First-principles data

Formula  Space group  System  Method  d_min(H–C) at the defect [Å]  Average C–C bond length over 3 bonds to the defect C [Å]
4H-SiC  P63mc  C on Si's site next to interstitial H, 4H polytype, charge 0, Cs symmetry  PBEsol at r2SCAN's lattice  1.118  1.561